First-principles data

crystal  symmetry  case  theory  remark  result
CHC adlayer on the Si-terminated C49-TiSi2(021) surface (a < c < b)  -  cell cross-section 1.36 nm^2  rev-vdW-DF2  not checked against measurements; the surface itself rearranges  E_form per adsorbate (mean, 15.5 nm⁻², reference states CH4(g), H2(g)) 3.68 eV
SiHMe3 adsorbed on a free sheet of graphene  -  coverage 0.77 per nm², intact  r²SCAN+rVV10  -  deformation energy of the surface 0.00 eV; ΔE_def of the adsorbate 0.00 eV; ΔE_int of the deformed adsorbate and slab -0.32 eV; nonlocal correlation contribution to the adsorption energy (dispersion) -0.23 eV
Ni-site P at the commensurate NiAl(110)/TaN(0001) heterointerface, with TaN in the WC structure type and Ta-terminated  -  one solute atom per 1.51 nm², with TaN strained 1.5% and -0.6% to fit a 13:20 surface-cell match at 16.1° rotation  DFT (PBEsol)  the same calculation in r2SCAN missed its lab check; an idealized interface, with no sites tried inside the TaN; the conductor would break within itself first  effect of solute on work of separation, per solute atom, Rice-Wang (positive = cohesion-enhancing, negative = embrittling), NiAl-side fracture surface carrying the solute 0.23 eV
InP:Si (F-43m, N_Si = 6.1×10²⁰ cm⁻³, 3.12% of P sites)  -  periodically repeated neutral impurity, at the pure host's r2SCAN+rVV10 lattice constants, SOC not included  LAK on r²SCAN geometries  the same calculation in HSE06 missed its lab check  calculated band gap change of the undoped host at the same hole concentration in a jellium background 0.009 eV; increase in the optical gap ΔE_g,opt (undoped host, equal hole density in jellium) 0.324 eV; m*_h,opt of the undoped host at matched carrier density with jellium compensation 0.554 m0; unscreened plasma energy of the undoped host at the same hole concentration with a jellium background 1.24 eV
substitutional nitrogen impurity (N_O) in amorphous InGaZnO4  -  at an O site originally bonded to In at 2.06 Å, Zn at 2.16 Å, In at 2.21 Å, In at 2.24 Å, Fermi level at the conduction band minimum, against ½N2 and ½O2  HSE06 (relaxed in HSE06)  a learned potential made the glass; not checked against measurements, and a related check on crystals missed; one site in one model  formation energy in charge state +1 6.41 eV; formation energy in charge state 0 4.81 eV
chromium-doped wurtzite AlN (4.17% of cation sites)  -  zero stress, single Al46Cr2N48 SQS, lowest-energy unconstrained switching path found, 48 f.u. reversed  r²SCAN+rVV10  -  volume per cation at the transition state 21.27 Å^3; axial ratio c/a of the saddle-point configuration 1.608; calculated electronic band gap (at the transition state) 0.88 eV
an isolated pair of neutral K and La atoms  -  lowest electronic state found, head-on collision, by centre-of-mass energy  scalar-relativistic ωB97M-V  not checked against measurements  r_min(E = 1000 eV) 0.604 Å; r_min(E = 3000 eV) 0.4162 Å
Si(100)-(2×1) passivated with one F per dimer atom (two per dimer)  -  etch step (*Ge)2SiF2 + F(g) → (*Ge)SiF3 + *Ge• (F• breaking the Si-Ge back bond, from the Si side; once the site has reacted with 1 F2; Ge in place of three of the site's Si neighbours), 1.18 nm^2 surface supercell  rev-vdW-DF2//r²SCAN+rVV10  not checked against measurements; its electronic state is in doubt; the path was followed in a higher electronic state  reaction energy with the separated reactants as the zero of energy -4.30 eV
gas-phase negative ion formation via e⁻ + MoI2 → MoI + I⁻  -  -  PBE0-D3(BJ)//ωB97X-D3(BJ)  not checked against measurements  0 K thermochemical limit for the reaction -0.39 eV
rutile-type TiO2 with 2 substitutional Al on the Ti sublattice and 1 vacancy on the O sublattice per 16-formula-unit cell  -  lowest arrangement found, (100) film at -1% biaxial strain, space group Cm, the ideal rutile cell's axes, single domain at 0 K and fixed strain  DFT (PBEsol)  the same calculation in r2SCAN+rVV10 missed its lab check; the rutile cell can't hold a distortion that may lower it; the cell is polar, so this may be a frozen ferroelectric's response; r2SCAN+rVV10 missed a lab check of how strain shifts anatase's soft mode; undoped rutile TiO2 comes out much too soft  change in out-of-plane polarization from 0 to 1 MV/cm, for the softer sign of the field 9.44 μC cm⁻²; energy stored per unit volume at a through-thickness field of 1 MV/cm of the softer polarity 4.20 J/cm³
Y substituting for Hf paired with an O vacancy at the 180° domain wall on (100) in polar orthorhombic (Pca2₁) Hf0.5Zr0.5O2  -  tetragonal pattern of opposite sign on the two sides, aligned polar layers, cation types alternating layer by layer along c, two-site defect carrying charge +1 at (0, 0, 0) and (-0.25, -0.25, 0.25) in the high-symmetry nonpolar cell, 3-coordinate O position, 1 defect per 51 Å² of DW  PBEsol on r²SCAN+rVV10 geometries  not checked against measurements; uncorrected for its images' field, which can attract the wall  magnitude of ΔE between the domains on either side of the wall 0.008 eV
free-standing (201) slab of antipolar orthorhombic (Pbca) HfO2 with 12 cation layers  -  indexing cell: 10.0 × 5.2 × 5.0 Å, adsorbates: none  r²SCAN+rVV10  not checked against measurements; the k-mesh can miss a band edge  mean electron affinity χ of the two faces, referenced to the bulk conduction band minimum 1.53 eV
anatase TiO2  -  (100) film at -3% biaxial strain, space group Imma  DFT (PBEsol)  not checked against measurements; its symmetry isn't settled  strain energy E_strain relative to the zero-stress cell 64.4 meV per formula unit; average in-plane normal stress (positive in tension) -11.0 GPa
amorphous indium gallium oxide with an atomic In:Ga ratio of 1:1  -  O atom (bonded to 3 Ga; 2.07 Å from the defect) at an O vacancy (charge +2; the missing O was bonded to 1 In and 2 Ga; nearest metals Ga at 1.8 Å, In at 2.3 Å, Ga at 2.7 Å, Ga at 2.8 Å and In at 3.2 Å)  DFT (r2SCAN)  not checked against measurements; a learned potential made the glass; includes a lasting rearrangement of the glass; without the cell's charged background, about 0.2 eV higher per unit of positive charge; with the core hole its sign may differ  O 1s BE shift (initial state only) vs. mean O BE of the defect-free film 0.19 eV; initial-state O 1s core-level shift (CLS) from the same atom's binding energy in the pristine structure 0.43 eV
the reactant complex of the gas-phase reaction Al(CH3CH(CH3)O)(CH3)2 + HOSiH2OSiH2OH → Al(OSiH2OSiH2OH)(CH3CH(CH3)O)(CH3) + CH4  -  singlet; path: direct proton transfer from the second OH; second reactant: a molecular model of a pair of neighbouring silanols; surface modeled: silica  r²SCAN-D4//ωB97X-D3(BJ)  not checked against measurements  relative enthalpy ΔH at 298 K (isolated reactants taken as zero) -123.1 kJ mol⁻¹
zinc-blende boron phosphide  -  tin-for-boron substitution, +1 charge state, 1 × 10²⁰ defects per cm³, excluding phonon scattering by free carriers  r²SCAN + T-matrix and Boltzmann transport  this method missed its lab check on dopants that give free carriers  average phonon-defect relaxation rate 1/τ at 1.5 THz, mass mismatch only 0.51 ns⁻¹; average phonon-defect relaxation rate 1/τ at 2 THz, mass mismatch only 2.0 ns⁻¹; average phonon-defect relaxation rate 1/τ at 3 THz, mass mismatch only 20 ns⁻¹; average phonon-defect relaxation rate 1/τ at 4 THz, mass mismatch only 270 ns⁻¹; average phonon-defect relaxation rate 1/τ at 6 THz, mass mismatch only 130 ns⁻¹; average phonon-defect relaxation rate 1/τ at 8 THz, mass mismatch only 76 ns⁻¹
wurtzite AlN  P63mc  C on Al's site, neutral, 1 unpaired electron, C relaxed off the site, 1e20 defects/cm³  HSE06 (partly with r²SCAN force constants) + T-matrix and Boltzmann transport  the same calculation in r2SCAN missed its lab check; leaves out scattering by the defect's spin or reorientation  mean phonon scattering rate at 2 THz due solely to defect-induced IFC changes 0.29 ns⁻¹; mean phonon scattering rate at 3 THz due solely to defect-induced IFC changes 1.6 ns⁻¹; mean phonon scattering rate at 4 THz due solely to defect-induced IFC changes 7.3 ns⁻¹; mean phonon scattering rate at 6 THz due solely to defect-induced IFC changes 64 ns⁻¹; mean phonon scattering rate at 8 THz due solely to defect-induced IFC changes 98 ns⁻¹; mean phonon scattering rate at 12 THz due solely to defect-induced IFC changes 97 ns⁻¹
amorphous Si42C10O64 cell representing H-free SiOC with 9 at.% C  -  one Cl2 molecule, diffusion bottleneck of a single cell, in an Si9O9 ring, centered 2.43 Å from the closest atom of the guest-free glass, closest contact d(Cl–O) = 2.63 Å  r²SCAN+rVV10  not checked against measurements; the glass is a bond-switching model; for the intact gas, which may also react with the glass  permeation activation energy E_P (maximum along the most favorable pathway through the glass, measured from the free gas) 0.65 eV; overall diffusion barrier along the optimal minimum-energy path (MEP) through the glass, referenced to the lowest-energy site 1.25 eV; zero-point energy (ZPE) correction to the energy barrier for permeation 0.04 eV
α-AlF3(01-12) at its fivefold site  -  reaction Al(TMEDA)* + 3 F* → Al vacancy + AlF3(TMEDA)(g) (TMEDA = tetramethylethylenediamine) at a top Al atom (originally bonded to 5 F), 1.92 nm² cell  ωB97M-V//r²SCAN+rVV10  not checked against measurements  ΔE_des of the etch product 6.09 eV
Ti(N(CH3)2)3Cp adsorbed on Al-terminated γ-TiAl(110)  -  -  detailed balance with unit sticking on r²SCAN+rVV10//rev-vdW-DF2  the same calculation in rev-vdW-DF2 missed its lab check on binding energies; the slab's lower magnetic state isn't used  desorption rate constant at 200 °C, log10(k/s⁻¹) 9.1; desorption rate constant at 300 °C, log10(k/s⁻¹) 11.0; desorption rate constant at 400 °C, log10(k/s⁻¹) 12.3
a regular Al-O bond near the interface of Al2O3 on GaN(0001)  -  1.6 Å into the amorphous Al2O3 from interface 1, the Ga face, (0001), of GaN against Al2O3, total charge 0, reaction: among the atoms of Al-O + HF, a step that breaks O-Al, Al-O and O-Al and forms Ga-O, O-Al, O-Al, O-Al, Al-O and Al-F  DFT (r2SCAN)  one path at one site in one model; a more direct path may be much lower; not checked against measurements  saddle-point energy relative to the neutral site and HF at infinite separation 1.21 eV
corundum-type gallium oxide  -  germanium-for-gallium substitution, charge state +1  DFT (PBEsol)  -  on-site IFC of Ge (softest axis) 22.7 eV/Å²; intermediate principal on-site spring constant k_mid of germanium 26.3 eV/Å²; on-site IFC of Ge (stiffest axis) 26.3 eV/Å²
NH2NH* fragmentation step giving NH2* + NH* on an Rh(211) slab  -  -  r²SCAN+rVV10//rev-vdW-DF2  the same calculation in rev-vdW-DF2 missed its lab check; the slab's lower magnetic state isn't used  transition-state energy relative to the adsorbed reactant 0.72 eV
an isolated pair of neutral Ni and Pt atoms  -  lowest electronic state found, the interaction energy over the bare nuclei's repulsion  scalar-relativistic r²SCAN  not checked against measurements; lacks spin-orbit coupling, which matters here  screening function Φ(R = 1.6 Å) 0.000262; screening function Φ(R = 1.8 Å) -4.78e-05; screening function Φ(R = 2 Å) -0.000182